An oxygen substitutional on arsenic neighboring a nitrogen substitutional on arsenic (OAs–NAs) in zincblende gallium(III) arsenide [F4̄3m] (charge 0, spin 1/2, about Cs symmetry, nucleus: N with 4 Ga at 2.03 to 2.07 Å, part of the defect, 2.07 Å from the atom with the most spin) was studied in r²SCAN on HSE06 geometries (remark: this charge is never the stable one; in a test radical the isotropic part was over 25% off the all-electron value), where its isotropic part of the nitrogen-14 hyperfine tensor equals 36.3 MHz and its ¹⁴N anisotropic hyperfine constant b (A∥ = a + 2b) equals 3.73 MHz.
Within PBEsol on HSE06 geometries, a missing boron atom neighboring nitrogen on the boron site (VB–NB) in h-boron nitride (at the measured lattice, charge 0, spin 1/2, about Cs symmetry, nucleus: N with 2 B at 1.38 to 1.40 Å, 2.47 Å from the atom with the most spin) is found to have an isotropic part of the nitrogen-14 hyperfine tensor of 91.8 MHz, a ¹⁴N anisotropic hyperfine constant b (A∥ = a + 2b) of 18.6 MHz, a ¹⁴N quadrupole coupling constant e²qQ/h of 0.94 MHz and a Voronoi spin population of the atom of 0.392 electrons.
Within r²SCAN on HSE06 geometries, a fluorine substitutional on nitrogen neighboring a cadmium substitutional on gallium (FN–CdGa) in wurtzite gallium(III) nitride (charge 0, spin 1/2, about C1 symmetry, nucleus: N with 4 Ga at 1.93 to 1.95 Å, 1.94 Å from the atom with the most spin, the lower in isotropic coupling's size of 2 such) (remark: this charge is never the stable one; in a test radical the isotropic part was over 25% off the all-electron value) is found to have an isotropic part of the nitrogen-14 hyperfine tensor of 32.7 MHz and a ¹⁴N anisotropic hyperfine constant b (A∥ = a + 2b) of 3.09 MHz.
Within PBEsol on HSE06 geometries, a lithium substitutional on aluminum (LiAl) in wurtzite aluminium nitride [P6₃mc] (charge 0, spin 1, about Cs symmetry, nucleus: N with 3 Al at 1.89 to 1.91 Å and 1 Li at 2.20 Å, with the most spin, mean of 2 alike) is found to have an isotropic part of the nitrogen-14 hyperfine tensor of 6.49 MHz, a ¹⁴N anisotropic hyperfine constant b (A∥ = a + 2b) of 12.5 MHz, a ¹⁴N quadrupole coupling constant e²qQ/h of 3.80 MHz and a Voronoi spin population of the atom of 0.551 electrons.
A nitrogen substitutional on oxygen neighboring a calcium substitutional on hafnium (NO–CaHf) in monoclinic hafnium dioxide (charge +2, spin 1/2, on the O site with 3 Hf at a mean 2.08 Å, about C1 symmetry, nucleus: N with 2 O at 1.35 to 1.36 Å, 2 Hf at 2.38 to 2.60 Å and 1 Ca at 2.49 Å, part of the defect and with the most spin) was studied in PBEsol on HSE06 geometries, where its isotropic part of the nitrogen-14 hyperfine tensor equals 25.0 MHz, its ¹⁴N anisotropic hyperfine constant b (A∥ = a + 2b) equals 33.4 MHz, its ¹⁴N quadrupole coupling constant e²qQ/h equals 4.83 MHz and its Voronoi spin population of the atom equals 0.552 electrons.
A phosphorus substitutional on silicon neighboring a magnesium substitutional on silicon (PSi–MgSi) in β-trisilicon tetranitride (charge 0, spin 1/2, about C1 symmetry, nucleus: N with 3 Si at 1.73 to 1.75 Å, 2.75 Å from the atom with the most spin) was studied in HSE06 hybrid DFT, where its isotropic part of the nitrogen-14 hyperfine tensor equals 2.78 MHz, its ¹⁴N anisotropic hyperfine constant b (A∥ = a + 2b) equals 1.71 MHz, its ¹⁴N quadrupole coupling constant e²qQ/h equals -2.32 MHz, its quadrupolar asymmetry parameter ηQ equals 0.13, its Voronoi spin population of the atom equals 0.027 electrons and its local s-channel spin population (PAW-sphere projection) equals 0.001 electrons.
Within PBEsol on HSE06 geometries, nitrogen on the oxygen site neighboring a boron substitutional on silicon (NO–BSi) in sinoite (disilicon dinitride oxide) (charge -1, spin 1/2, about C1 symmetry, nucleus: N with 3 Si at 1.71 to 1.74 Å, 2.72 Å from the atom with the most spin) is found to have an isotropic part of the nitrogen-14 hyperfine tensor of 7.79 MHz, a ¹⁴N anisotropic hyperfine constant b (A∥ = a + 2b) of 2.51 MHz, a ¹⁴N quadrupole coupling constant e²qQ/h of -1.90 MHz and a Voronoi spin population of the atom of 0.047 electrons.
Within DD-PBE0 on HSE06 geometries, a nitrogen substitutional on oxygen neighboring an aluminum substitutional on zirconium (NO–AlZr) in baddeleyite (zirconium oxide) (charge +1, spin 1/2, on the O site with 3 Zr at a mean 2.09 Å, about C1 symmetry, nucleus: N with 1 O at 1.39 Å, 1 Al at 1.93 Å and 1 Zr at 2.24 Å, part of the defect and with the most spin) (remark: this charge is never the stable one) is found to have an isotropic part of the nitrogen-14 hyperfine tensor of 29.7 MHz, a ¹⁴N anisotropic hyperfine constant b (A∥ = a + 2b) of 40.9 MHz, a ¹⁴N quadrupole coupling constant e²qQ/h of -6.45 MHz and a Voronoi spin population of the atom of 0.784 electrons.